DFT results

dissociation of Ta(NH2)F* into Ta(NH2)* and F* on N-terminated ε-TaN(10-11)
functional: rev-vdW-DF2
dTS(Ta-F), breaking bond: 3.01 angstrom
rigid-slab imaginary frequency at the first-order saddle point, given as a positive number: 114 cm^-1
net Bader charge of the adsorbate at the transition state: -0.57 e
zero-point energy correction to the forward activation energy: -0.02 eV

the reaction TaF3* → TaF2* + F* on Si-terminated TaSi2(10-12)
functional: rev-vdW-DF2
dTS(Ta-F), breaking bond: 3.58 angstrom
rigid-slab imaginary frequency at the first-order saddle point, given as a positive number: 75 cm^-1
net Bader charge of the adsorbate at the transition state: -0.24 e
zero-point energy correction to the forward activation energy: -0.03 eV

the reaction AlH(CH3)2* + TaF5* → AlH(CH3)2F* + TaF4* on Al-terminated Al3Ta(110)
functional: rev-vdW-DF2
dTS(Ta-F), breaking bond: 2.49 angstrom
transition-state Al–F distance for the bond being formed: 2.34 angstrom
rigid-slab imaginary frequency at the first-order saddle point, given as a positive number: 141 cm^-1
net Bader charge of the adsorbate at the transition state: -2.58 e
zero-point energy correction to the forward activation energy: -0.02 eV